Computed values

Crystal, System, Method, Length of the new Y-Cl bond in the product [Å]
fluorine-modified bixbyite Y2O3(111) with bridging fluorine at an areal density of 3.1 atoms/nm², "etch step *YF + HCl(g) → *YF-Cl + H (on 1 O), where Cl is shared with Y and Y (HCl splitting its H-Cl bond), at a site with one Y that starts bonded to O at 2.21, O at 2.27, O at 2.30, O at 2.32, O at 2.34 and F at 2.40 Å, 1.94 nm² cell", r2SCAN+rVV10, 3.10